Relaxed structures from a DFT study of the aqueous equilibrium [TiO(H2O)5]²⁺ + C2H5NO2 ⇌ [Ti(C2H4NO2)(OH)(H2O)3]²⁺ + 2 H2O; ligand, in any protonation state: acetohydroxamate

They can include metastable forms and fragments. Learned potentials proposed many of the starting structures.

A dissolved species (2 C, 11 H, 1 N, 6 O and 1 Ti atoms, charge +2, singlet), relaxed in B3LYP-D4 in a continuum of water:
21
pbc="F F F"
Ti -0.988 0.567 -0.206
C 2.715 -1.571 0.107
C 1.471 -0.862 -0.282
O 0.659 -0.35 0.562
N 1.113 -0.711 -1.544
O -0.041 -0.048 -1.751
H 3.347 -0.881 0.687
H 2.449 -2.417 0.759
H 3.263 -1.933 -0.772
O -1.595 1 1.743
O -1.989 -1.195 0.145
O 0.039 2.338 -0.013
O -2.248 1.242 -1.221
H 1.619 -1.044 -2.368
H -1.116 1.65 2.285
H -1.895 0.291 2.339
H -2.955 -1.197 0.26
H -1.617 -1.858 0.754
H -0.444 3.182 0.053
H 0.812 2.393 0.577
H -2.599 1.403 -2.113

A dissolved species (2 C, 13 H, 1 N, 7 O and 1 Ti atoms, charge +2, singlet), relaxed in B3LYP-D4 in a continuum of water:
24
pbc="F F F"
Ti -0.479 0.537 0.177
C 3.37 -1.407 0.091
C 1.988 -0.932 0.353
O 1.443 0.027 -0.296
N 1.219 -1.462 1.275
O -0.011 -0.919 1.38
H 3.641 -2.234 0.759
H 4.066 -0.567 0.232
H 3.439 -1.735 -0.958
O -1.312 -0.866 -1.184
O -0.044 1.956 1.169
O -2.162 1.784 -0.533
O 0.064 1.473 -1.657
O -2.191 0.061 1.409
H 1.446 -2.239 1.899
H -1.856 -1.59 -0.829
H -1.737 -0.572 -2.008
H -0.344 2.878 1.095
H -2.566 2.364 0.135
H -2.898 1.331 -0.979
H -0.645 1.822 -2.223
H 0.718 1.03 -2.223
H -2.084 -0.756 1.926
H -3.067 0.014 0.99

A dissolved species (2 C, 13 H, 1 N, 7 O and 1 Ti atoms, charge +2, singlet), relaxed in B3LYP-D4 in a continuum of water:
24
pbc="F F F"
Ti 0.361 0.686 1.204
C 0.44 1.07 -3.12
C 0.504 0.195 -1.913
O 0.572 0.711 -0.758
N 0.48 -1.114 -2.098
O 0.561 -2.02 -1.074
H -0.455 1.706 -3.04
H 1.325 1.725 -3.116
H 0.406 0.493 -4.053
O 1.781 -0.866 1.176
O 1.289 1.918 1.688
O -0.113 0.009 3.107
O -1.267 -1.177 0.642
O -1.416 1.743 1.089
H 0.443 -1.528 -3.031
H -0.243 -1.873 -0.494
H 1.66 -1.511 0.446
H 1.979 -1.362 1.987
H -0.05 0.607 3.871
H -0.836 -0.618 3.281
H -2.106 -0.902 0.237
H -1.512 -1.797 1.349
H -2.285 1.306 1.08
H -1.518 2.598 1.539

A dissolved species with 12 outer waters (2 C, 37 H, 1 N, 19 O and 1 Ti atoms, charge +2, singlet), relaxed in B3LYP-D4 in a continuum of water:
60
pbc="F F F"
Ti 0.833 0.568 0.474
C -0.083 4.722 -0.382
C 0.391 3.313 -0.35
O 0.18 2.533 0.642
N 1.059 2.772 -1.34
O 1.398 1.482 -1.153
H 0.187 5.214 -1.325
H -1.176 4.733 -0.253
H 0.363 5.268 0.463
O -0.317 0.748 2.202
O 2.38 0.697 1.344
O 0.66 -1.41 1.325
O 1.626 -0.89 -1.021
O -1.044 0.062 -0.459
H 1.295 3.146 -2.274
H -0.688 -0.046 2.679
H -0.975 1.486 2.31
H 2.686 0.214 2.168
H 1.468 -1.98 1.415
H -0.09 -1.964 0.996
H 1.209 -1.764 -0.958
H 1.54 -0.608 -1.974
H -1.112 0.284 -1.425
H -1.308 -0.896 -0.351
O -3.62 -1.537 1.836
H -3.742 -0.65 1.418
H -4.505 -1.87 2.045
O 3.244 -0.68 3.449
H 3.179 -1.555 3.001
H 2.581 -0.707 4.157
O 2.947 -2.78 1.714
H 3.524 -2.526 0.947
H 2.993 -3.744 1.794
O -1.575 -2.427 0.232
H -1.712 -3.179 -0.393
H -2.392 -2.319 0.771
O 1.301 -0.125 -3.61
H 1.39 -0.797 -4.303
H 0.34 0.093 -3.563
O -3.465 0.935 0.645
H -2.624 0.728 0.175
H -4.089 1.223 -0.038
O 4.252 -1.679 -0.387
H 3.401 -1.323 -0.725
H 4.586 -2.249 -1.096
O -1.535 -1.18 3.595
H -2.33 -1.373 3.042
H -1.031 -2.008 3.604
O -1.931 -4.5 -1.515
H -1.33 -5.244 -1.346
H -1.762 -4.256 -2.439
O 1.987 2.631 -3.974
H 1.541 2.956 -4.77
H 1.812 1.664 -3.962
O -1.248 0.729 -3.068
H -2.039 0.389 -3.516
H -1.284 1.693 -3.183
O -2.33 2.505 2.58
H -2.874 2.082 1.874
H -2.142 3.398 2.254

A dissolved species with 12 outer waters (2 C, 37 H, 1 N, 19 O and 1 Ti atoms, charge +2, singlet), relaxed in B3LYP-D4 in a continuum of water:
60
pbc="F F F"
Ti -0.201 0.677 0.381
C 0.827 4.874 -0.094
C 0.435 3.446 -0.231
O 0.188 2.692 0.77
N 0.314 2.864 -1.401
O -0.057 1.567 -1.359
H 1.015 5.332 -1.073
H 0.019 5.416 0.421
H 1.731 4.937 0.531
O -0.405 1.032 2.467
O 1.509 0.167 0.567
O -0.753 -1.162 1.359
O -0.641 -0.717 -1.176
O -2.286 1.057 0.459
H 0.562 3.219 -2.333
H 0.019 0.353 3.087
H -0.08 1.91 2.721
H 1.887 -0.497 1.212
H -0.592 -2.022 0.905
H -1.663 -1.167 1.732
H -0.467 -1.673 -0.99
H -0.235 -0.523 -2.061
H -2.698 1.148 -0.44
H -2.834 0.453 1.015
O 0.641 -0.349 -3.535
H 0.81 0.582 -3.823
H 0.451 -0.859 -4.336
O 2.76 -0.708 -1.736
H 2.318 -0.32 -0.945
H 2.053 -0.722 -2.419
O 3.677 1.768 -2.671
H 4.492 1.675 -3.188
H 3.477 0.86 -2.34
O -3.298 -0.768 2.275
H -3.652 -0.198 2.975
H -4.046 -1.357 1.991
O -2.837 1.5 -2.127
H -1.865 1.452 -2.213
H -3.171 0.754 -2.649
O -0.077 -3.179 -0.267
H -0.496 -4.021 -0.495
H 0.905 -3.307 -0.312
O 0.657 -0.765 4.052
H 1.237 -1.264 3.441
H -0.131 -1.34 4.204
O 1.338 2.29 -3.989
H 1.472 2.635 -4.884
H 2.247 2.17 -3.61
O -5.324 -2.383 1.488
H -5.108 -3.325 1.576
H -5.553 -2.272 0.551
O 2.62 -3.08 -0.314
H 3.221 -3.79 -0.587
H 2.781 -2.322 -0.93
O 2.515 -1.769 2.106
H 3.411 -1.596 2.433
H 2.628 -2.373 1.332
O -1.732 -2.128 4.442
H -2.31 -1.788 3.732
H -1.707 -3.087 4.301

A dissolved species with 12 outer waters (2 C, 35 H, 1 N, 18 O and 1 Ti atoms, charge +2, singlet), relaxed in B3LYP-D4 in a continuum of water:
57
pbc="F F F"
Ti -0.441 -0.366 -1.221
C 3.46 -2.318 -0.905
C 2.128 -1.745 -1.241
O 1.474 -0.995 -0.437
N 1.559 -1.991 -2.403
O 0.35 -1.418 -2.609
H 4.149 -1.494 -0.666
H 3.358 -2.947 -0.008
H 3.864 -2.914 -1.732
O -0.704 0.578 0.557
O -1.244 -1.936 -0.253
O 0.528 1.372 -1.717
O -1.882 0.114 -2.089
H 1.943 -2.571 -3.182
H -0.406 1.514 0.738
H -0.751 0.114 1.448
H -2.177 -1.826 0.098
H -0.727 -2.509 0.408
H -0.008 2.219 -1.638
H 1.392 1.531 -1.237
H -2.464 0.947 -2.173
O -0.88 2.222 3.782
H -1.793 2.418 4.042
H -0.862 1.253 3.6
O -0.059 -3.423 1.527
H -0.748 -3.348 2.223
H 0.686 -2.88 1.865
O -3.164 2.346 -2.238
H -3.905 2.412 -1.615
H -2.437 2.898 -1.85
O -0.641 -0.419 2.982
H -1.211 -1.199 3.172
H 0.276 -0.773 2.921
O -2.097 -2.761 3.332
H -2.966 -2.773 2.901
H -2.24 -3.148 4.21
O -3.71 -1.556 0.606
H -3.738 -1.007 1.405
H -4.2 -2.361 0.839
O -0.067 5.876 -2.419
H 0.899 5.928 -2.502
H -0.31 6.672 -1.918
O -0.11 3.056 1.324
H -0.412 2.878 2.255
H 0.836 3.258 1.389
O -0.921 3.539 -1.295
H -0.768 3.567 -0.326
H -0.6 4.4 -1.662
O 2.798 1.576 -0.341
H 2.731 2.184 0.411
H 2.674 0.688 0.04
O 2.554 -3.521 -4.502
H 2.699 -3.001 -5.308
H 1.953 -4.232 -4.775
O 1.788 -1.461 2.262
H 2.693 -1.485 2.606
H 1.85 -1.181 1.322

A dissolved species with 12 outer waters (2 C, 35 H, 1 N, 18 O and 1 Ti atoms, charge +2, singlet), relaxed in B3LYP-D4 in a continuum of water:
57
pbc="F F F"
Ti 0.033 -0.307 -0.895
C 3.043 -3.393 -1.24
C 2.018 -2.32 -1.376
O 1.464 -1.767 -0.372
N 1.639 -1.898 -2.569
O 0.705 -0.913 -2.579
H 3.887 -3.003 -0.652
H 2.603 -4.234 -0.684
H 3.401 -3.741 -2.217
O -0.325 -0.046 1.13
O -1.29 -1.839 -0.715
O 1.598 0.983 -0.56
O -1.03 0.942 -1.479
H 1.982 -2.23 -3.496
H -0.201 0.897 1.496
H 0.153 -0.659 1.76
H -2.255 -1.604 -0.774
H -1.156 -2.438 0.098
H 1.352 1.953 -0.455
H 2.187 0.727 0.199
H -1.432 1.863 -1.36
O -2.863 2.711 1.537
H -3.553 3.19 2.02
H -3.099 1.75 1.588
O -1.902 3.305 -0.925
H -2.366 3.18 -0.057
H -2.518 3.77 -1.511
O -0.894 -3.293 1.41
H -1.666 -3.068 1.989
H -0.125 -2.874 1.842
O -3.117 -2.526 2.822
H -3.019 -2.454 3.783
H -3.186 -1.596 2.499
O -3.876 -1.104 -0.849
H -4.536 -1.815 -0.872
H -4.086 -0.529 -1.603
O -0.154 2.356 2.091
H -1.103 2.608 2.028
H 0.283 2.874 1.376
O 3.088 0.107 1.545
H 3.366 0.803 2.162
H 3.916 -0.304 1.247
O 2.35 5.653 -0.846
H 2.672 6.123 -0.06
H 3.153 5.433 -1.344
O 0.816 3.471 -0.237
H -0.077 3.615 -0.617
H 1.369 4.259 -0.461
O -3.093 -0.018 1.596
H -2.126 -0.094 1.436
H -3.492 -0.324 0.752
O 1.161 -1.614 2.667
H 1.085 -1.471 3.623
H 1.965 -1.121 2.384
O 2.534 -2.77 -5.062
H 2.89 -2.051 -5.609
H 1.825 -3.157 -5.601
